According to PBEsol ΔSCF on HSE06 geometries, an O atom (bonded to 2 Si at 1.61 to 1.67 Å with an angle of 148°; 1.2 Å into the amorphous SiO2 from the interface at the N face (000-1) of Al0.25Ga0.75N) in a stack of Al0.25Ga0.75N/SiO2 heterostructure formed on the polar surfaces of Al0.25Ga0.75N (remark: atoms' shifts narrowly missed their lab check; one small model of the interface) has an O 1s XPS peak shift towards higher binding energy from the average position inside the amorphous SiO2 of -0.11 eV, an O 1s BE shift due to initial-state effects, relative to the average BE inside the a-SiO2 layer of 0.40 eV and an O 1s final-state shift vs. the mean BE inside the a-SiO2 layer of -0.51 eV.
According to r²SCAN+rVV10//rev-vdW-DF2, the reaction Zn(C2H5)2(g) + 1/2 [RhCl(CO)2]2(g) → Rh(s) + Zn(C2H5)Cl(g) + 1/2 C2H4(g) + 1/2 C2H6(g) + 2 CO(g) (remark: this method missed its lab check, putting depositions too far uphill) has a ZPE-uncorrected reaction energy (electronic energies only) of 0.77 eV, a ΔrG at 200 °C, pi = 1 bar for every gas of -1.03 eV, a ΔrG at 300 °C, pi = 1 bar for every gas of -1.38 eV and a ΔrG at 400 °C, pi = 1 bar for every gas of -1.72 eV.
At the LDA on r²SCAN geometries level, the coherent twin boundary on (111) in ZnS in F-43m (a rotation twin, with 2×10²⁰ free electrons per cm³) (remark: not checked against measurements) shows a planar fault energy of 8.5 mJ/m².
According to PBEsol + transition-state theory with r²SCAN vibrations, Zr2Si in I4/mcm, tetragonal (ideal stoichiometry) (remark: the same calculation in r2SCAN missed its lab check on diffusion in compounds; a lower path may exist) has a local Arrhenius slope −kB ∂ln D/∂(1/T) at 300 °C for net-transport, non-tracer D of Si along c of 4.05 eV, a log₁₀(Dc / cm² s⁻¹) for net Si transport at 100 °C (non-tracer) of -54.9, a log₁₀(Dc / cm² s⁻¹) for net Si transport at 300 °C (non-tracer) of -35.8 and a log₁₀(Dc / cm² s⁻¹) for net Si transport at 400 °C (non-tracer) of -30.5.
At the transition-state theory on r²SCAN+rVV10 (no better than guessing on published processes) level, the initial uptake of tetrakis(ethylmethylamido)hafnium after the inhibitor (dimethylamino)trimethylsilane (100 Pa; a full layer wherever it stays) on clean W(110) surface versus an a-SiO2 surface with 4.1 OH groups per nm² (partial pressure of the precursor: 10 Pa) (remark: this method missed its lab check on sticking probabilities; first steps on ideal surfaces, not a film's selectivity; one patch of a glass that a learned potential made; the slab has a lower form; this approach missed its lab check on selectivity; uptake on SiO2 may be too high; uptake on W(110) may be too high) shows a log10 of the uptake selectivity for W(110) over SiO2 (ratio of rates) at 150 °C of 9.3 and a log10 of the uptake selectivity for W(110) over SiO2 (ratio of rates) at 250 °C of 7.6.
At the r²SCAN on r²SCAN+rVV10 geometries level, a substrate-free HfO2 film with a thickness of 8 cation layers, cut parallel to the (110) plane of the polar Pca21 crystal (polar c axis, bare surfaces) (remark: not checked against measurements) shows a surface energy σ (mean of both faces) of 1.82 J/m^2, an energy difference E − Em (m: bulk monoclinic P21/c phase) of 580.5 meV per cation, an energy of the parent bulk crystal relative to the bulk monoclinic (P21/c) phase of 61.7 meV per cation and an unsigned vacuum potential jump ΔV_vac between opposite faces of 0.00 eV.
According to LC-ωPBE-D3(BJ)/SMD//B3LYP-D4 with no outer waters, the aqueous conversion of [MoF4(OH)2]²⁻ (octahedral, triplet) to [MoOF4(H2O)]²⁻ (octahedral, singlet) (mass-balanced with liquid-phase water) (remark: not checked against measurements) has a change in standard Gibbs free energy at 25 °C of 90.0 kJ mol⁻¹.
According to harmonic transition-state theory on rev-vdW-DF2, the reaction (Cp)* → cyclo[CCHCHCHCH]* + H* on Al-terminated γ-TiAl(110) (remark: this method missed its lab check on barriers) has a lg(k_fwd/s⁻¹) at 200 °C of 3.3, a lg(k_fwd/s⁻¹) at 300 °C of 4.9, a lg(k_fwd/s⁻¹) at 400 °C of 6.0 and a log10 of the site-normalized backward rate constant in s⁻¹ at unit coverages, 300 °C of 3.9.
At the r²SCAN+rVV10 level, a restructured amorphous InGaZnO4 surface bearing OH groups following uptake of 3.4 HF per nm² (1.16 nm^2 surface supercell) (remark: a rebuilt layer, which a real surface needn't reach; from a provisional projection; one patch of a glass that a learned potential made) shows an average H–O ICOHP of added H bonded to 1 O of -8.92 eV and a mean ICOBI per H–O bond, added H with 1 O neighbors of 0.68.
According to rev-vdW-DF2, the band of the bend of OH bonded to two Al (the lower in wavenumber of 2 such; one mode per cell) at the reacting site before the step O-H* + SiH3(NSi2H6) → O-SiH3* + disilazane on (0001)-oriented α-Al2O3 with a hydroxylated surface (15.3 bridging OH sites/nm²) (supercell cross-section 1.4 nm²) (remark: not checked against measurements; less sure, as it couples to atoms that were held) has an absolute IR intensity A per cell (E-field perpendicular to the surface) of 4.4 km/mol.
At the HSE06 on r²SCAN geometries level, a Ga atom (bonded to 4 O; 3.76 Å from the defect) at an O vacancy (charge +2; the missing O was bonded to 1 Ga and 2 Zn; nearest metals Zn at 2.1 Å, Ga at 2.5 Å, Zn at 2.5 Å, Ga at 2.6 Å and Ga at 3.7 Å) in amorphous Ga-Zn oxide (Ga:Zn = 1:2) (remark: such values missed their lab check; a learned potential made the glass) shows a C_Q(⁷¹Ga) of 9.1 MHz.
According to r²SCAN-D4//ωB97X-D3(BJ), the gas-phase dissociation Si(NEt2)(OMe)3 → Si(NEt2)(OMe)2 + OCH3 (remark: not checked against measurements) has a BDE at 0 K of 4.89 eV.